Formula & Symmetry & Functional & H–N nearest-neighbor distance [Å] & C–H nearest-neighbor distance [Å] & C–N nearest-neighbor distance [Å] & C–F nearest-neighbor distance [Å] & Shortest C–C bond length [Å] & C–S nearest-neighbor distance [Å] \\
\hline
C7H7FN2S & P21/c & r2SCAN+rVV10 & 1.01 & 1.08 & 1.33 & 1.35 & 1.38 & 1.70 \\